Calculations on Ni₂Rh₄GaAl (space group P4/mmm) with r2SCAN yield a Ni 3d contribution to N(EF) in states per eV per Ni atom of 1.72, a Rh 4d contribution to N(EF) in states per eV per Rh atom of 0.71, a Ga 4s contribution to N(EF) in states per eV per Ga atom of 0.020, a Ga 4p contribution to N(EF) in states per eV per Ga atom of 0.13 and an Al 3p contribution to N(EF) in states per eV per Al atom of 0.12. With r2SCAN+rVV10, we obtain for K₃Bi₃US₈ (space group R3̄m) a net magnetization of 0.00 μB/atom. With r2SCAN, we obtain for Ca₂PdAg (space group P4/mmm) a main component Vzz of the EFG tensor at Ca of 0.06 ×10²¹ V/m², a η of the EFG at Ca of 0.00, a magnitude of e²qQ/h at the Ca site of 0.064 MHz, a highest ν_NQR(Ca) of 0.014 MHz, a main component Vzz of the EFG tensor at Pd of 0.35 ×10²¹ V/m² and a η of the EFG at Pd of 0.00. With r2SCAN, we obtain for RbLiSO₃·2H₂O (space group Cm) a mh* along c of 1.8 m0.